Simulation summary

We ran r2SCAN meta-GGA on the (100) surface of orthorhombic CuSn₂ (space group Pnma, #62) (10.7 Å film) and found that its surface energy is 0.56 J/m².
We ran DFT (PBEsol) on the (001) surface of cubic CrAsTe (space group P2₁3, #198) (12.5 Å film) and found that its surface energy is 0.82 J/m².
When the (010) surface of monoclinic FeAuSb₄ (space group P2₁/c, #14) (12.8 Å film) is calculated with DFT-LDA (remark: doubtful: it includes the strain energy of another functional's geometry), the surface energy is 0.80 J/m².
When the (010) surface of monoclinic Sr₂GeNAs (space group P2₁/m, #11) (5.9 Å film) is calculated with PET-MAD-S 1.6 (machine-learned potential), the surface energy is 0.57 J/m².
When the (101̄1) surface of rhombohedral V₂Pd₂C (space group R3̄m, #166) (9.8 Å film) is calculated with HSE12s (remark: doubtful: it includes the strain energy of another functional's geometry), the surface energy is 1.91 J/m².
We ran PET-OMat-S (machine-learned potential) on the (100) surface of In2Ga3P5 (space group I-4m2) (7.9 Å film) and found that its surface energy is 0.64 J/m².
When the (001) surface of monoclinic Au₅Cu₂ (space group C2/c, #15) (7.3 Å film) is calculated with HSE06 hybrid DFT (remark: doubtful: it includes the strain energy of another functional's geometry), the surface energy is 1.01 J/m².
When the (110) surface of RuCuAl3 (space group I4mm) (8.8 Å film) is calculated with DFT (PBEsol), the surface energy is 1.42 J/m².
We ran PET-OMat-S (machine-learned potential) on the (110) surface of tetragonal Hf₃TaFe₄ (space group P4/mmm, #123) (8.7 Å film) and found that its surface energy is 2.09 J/m².
When the (110) surface of tetragonal ZnO (space group I4/m, #87) (5.8 Å film) is calculated with HSE06 hybrid DFT, the surface energy is 0.51 J/m².
When the (101̄0) surface of hexagonal ScZr₂Zn₆ (space group P6/mmm, #191) (19.2 Å film) is calculated with r²SCAN+rVV10, the surface energy is 2.05 J/m².
When the (110) surface of tetragonal FePt₄Zn (space group P4/mmm, #123) (7.7 Å film) is calculated with SevenNet-l3i5 (machine-learned potential), the surface energy is 1.51 J/m².
When the (10-10) surface of β-Nb2C (space group P-31m) (6.2 Å film) is calculated with HSE06 hybrid DFT (remark: doubtful: it includes the strain energy of another functional's geometry), the surface energy is 3.17 J/m².
We ran MACE-MPA-0 (machine-learned potential) on the (110) surface of tetragonal Zr₂Ta₃C₅ (space group I4/mmm, #139) (9.1 Å film) and found that its surface energy is 1.87 J/m².
When the (100) surface of orthorhombic Ta₂Ge (space group Pnma, #62) (13.6 Å film) is calculated with DFT (PBEsol), the surface energy is 3.18 J/m².
We ran PET-OMAD-S (machine-learned potential) on the (110) surface of antifluorite Mg₂C (3.8 Å film) and found that its surface energy is 1.21 J/m².
We ran HSE06 hybrid DFT on the (110) surface of Ca3Ga4Si2 (space group C2/m) (7.8 Å film) (remark: doubtful: it includes the strain energy of another functional's geometry) and found that its surface energy is 1.08 J/m².
We ran MS-B86bl on the (10-10) surface of TiPdAl (space group P63/mmc) (3.8 Å film) (remark: doubtful: it includes the strain energy of another functional's geometry) and found that its surface energy is 1.98 J/m².
When the (110) surface of monoclinic BaCaZn (space group C2/m, #12) (8.5 Å film) is calculated with r2SCAN meta-GGA, the surface energy is 0.44 J/m².
When the (101) surface of δ′-Ti₂N (14.9 Å film) is calculated with DFT-LDA (remark: doubtful: it includes the strain energy of another functional's geometry), the surface energy is 2.82 J/m².
When the (100) surface of Au8In (space group C2/m) (17.2 Å film) is calculated with HSE12s (remark: doubtful: it includes the strain energy of another functional's geometry), the surface energy is 0.90 J/m².
When the (11-20) surface of MgLaNi2P2 (space group P-3m1) (4.0 Å film) is calculated with HSE06 hybrid DFT (remark: doubtful: it includes the strain energy of another functional's geometry), the surface energy is 1.10 J/m².
When the (0001) surface of hexagonal CoAl₃ (space group P6₃/mmc, #194) (3.7 Å film) is calculated with DFT-LDA (remark: doubtful: it includes the strain energy of another functional's geometry), the surface energy is 1.91 J/m².
When the (100) surface of Co4Pd3 (space group Immm) (6.5 Å film) is calculated with r2SCAN meta-GGA (remark: doubtful: it includes the strain energy of another functional's geometry), the surface energy is 1.87 J/m².